First-principles data

## aminated monoclinic HfO$_{2}$(001) (bridging NH$_{2}$: 3.8 nm⁻², bridging OH: 3.8 nm⁻²), N atom (in C6H18HfN3; bonded to 2 C and Hf; one of 2 alike) of the adsorbed product of the step N-H* + Hf(NMe2)4 → N-Hf(NMe2)3* + HNMe2, at a coverage of 0.95/nm²
r²SCAN+rVV10 results
remark: the surface is metastable, as it has a lower form; the product may have lower forms
shortest bond length N-C: 1.44 Å
longest bond length N-C: 1.45 Å
bond length N-Hf: 2.07 Å
height above the adsorbate-free surface's top heavy atom: 2.4 Å

## clean CoSi$_{2}$(111) with the surface stacking sequence Si/Co/Si, N atom (bonded to 2 C and Ti, and to Si of the surface; one of 3 alike) of intact adsorbed Ti(NMe2)4, at a coverage of 0.91/nm²
r²SCAN+rVV10 results
shortest bond length N-C: 1.47 Å
longest bond length N-C: 1.48 Å
bond length N-Ti: 2.21 Å
bond length N-Si (to the surface): 1.85 Å
height above the adsorbate-free surface's top heavy atom: 1.9 Å

## a-SiO$_{2}$ (4.1 OH/nm²), N atom (in C8H25MoN4; bonded to 2 C and Mo; one of 3 alike) of reacted Mo(NMe2)4 (turned into C8H25MoN4 (with H from the slab, on O)), at a coverage of 0.69/nm²
r²SCAN+rVV10 results
remark: one small patch, and a learned potential made the glass; the surface is metastable, as it has a lower form; other products may be lower
shortest bond length N-C: 1.45 Å
longest bond length N-C: 1.46 Å
bond length N-Mo: 1.94 Å
height above the adsorbate-free surface's top heavy atom: 1.8 Å

## clean (-111) face of ZrO$_{2}$ in the monoclinic phase, N atom (in C6H18HfN3; bonded to 2 C and Hf, and to Zr of the surface; one of 2 alike) of the adsorbed product of the step Hf(NMe2)4 → Hf(NMe2)3* + NMe2*, at a coverage of 0.75/nm²
r²SCAN+rVV10 results
remark: the product may have lower forms
shortest bond length N-C: 1.46 Å
longest bond length N-C: 1.47 Å
bond length N-Hf: 2.20 Å
bond length N-Zr (to the surface): 2.36 Å
height above the adsorbate-free surface's top heavy atom: 1.3 Å

## bare non-crystalline InGaZnO$_{4}$, N atom (in C6H18N3Si; bonded to 2 C and Si, and to Zn of the surface) of reacted SiH(NMe2)3 (split into C6H18N3Si (on O and Zn) and H (on Ga)), at a coverage of 0.86/nm²
r²SCAN+rVV10 results
remark: one small patch, and a learned potential made the glass; other products may be lower
shortest bond length N-C: 1.48 Å
longest bond length N-C: 1.49 Å
bond length N-Si: 1.86 Å
bond length N-Zn (to the surface): 2.10 Å
height above the adsorbate-free surface's top heavy atom: 0.5 Å

## gaseous imidazole, N atom (bonded to 2 C), isolated, in vacuum
r²SCAN+rVV10 results
shortest bond length N-C: 1.31 Å
longest bond length N-C: 1.37 Å

## bare, unpassivated (10-10) AlN, N atom (in C4H12NSi; bonded to 2 C and Si, and to Al of the surface) of reacted SiMe2(NMe2)2 (split into C4H12NSi (on Al and N) and C2H6N (on Al)), at a coverage of 1.08/nm²
r²SCAN+rVV10 results
remark: other products may be lower
shortest bond length N-C: 1.48 Å
longest bond length N-C: 1.49 Å
bond length N-Si: 1.90 Å
bond length N-Al (to the surface): 2.00 Å
height above the adsorbate-free surface's top heavy atom: 1.8 Å

## clean Mo(110), N atom (bonded to 2 C, and to Mo of the surface) of intact adsorbed pyridine, at a coverage of 0.89/nm²
r²SCAN+rVV10 results
shortest bond length N-C: 1.38 Å
longest bond length N-C: 1.41 Å
bond length N-Mo (to the surface): 2.08 Å
height above the adsorbate-free surface's top heavy atom: 2.1 Å

## clean Ru(0001), N atom (bonded to 2 C and Zr) of intact adsorbed Zr(NMe2)4, at a coverage of 0.99/nm²
r²SCAN+rVV10 results
shortest bond length N-C: 1.44 Å
longest bond length N-C: 1.45 Å
bond length N-Zr: 2.11 Å
height above the adsorbate-free surface's top heavy atom: 4.6 Å

## bare, unpassivated NiSi(010) (space group No. 62, Pnma setting, b shortest), N atom (bonded to 2 C, and to Si of the surface) of intact adsorbed pyridine, at a coverage of 0.89/nm²
r²SCAN+rVV10 results
remark: the thin slab distorts; the surface is metastable, as it has a lower form
shortest bond length N-C: 1.34 Å
longest bond length N-C: 1.49 Å
bond length N-Si (to the surface): 1.83 Å
height above the adsorbate-free surface's top heavy atom: 1.5 Å

## a-Al$_{2}$O$_{3}$ (7.2 OH/nm²), N atom (in C12H31N4W; bonded to 2 C and W; accepting an H bond from O) of reacted W(NtBu)2(NMe2)2 (turned into C12H31N4W (with H from the slab, on O)), at a coverage of 0.45/nm²
r²SCAN+rVV10 results
remark: one small patch, and a learned potential made the glass; the surface is metastable, as it has a lower form; other products may be lower
shortest bond length N-C: 1.46 Å
longest bond length N-C: 1.47 Å
bond length N-W: 2.02 Å
hydrogen-bond length from H to its acceptor (accepted from O): 2.01 Å
height above the adsorbate-free surface's top heavy atom: 0.9 Å

## gaseous tetrakis(dimethylamido)hafnium (Hf(NMe2)4), N atom (bonded to 2 C and Hf; one of 4 alike), isolated, in vacuum
r²SCAN+rVV10 results
shortest bond length N-C: 1.44 Å
longest bond length N-C: 1.45 Å
bond length N-Hf: 2.03 Å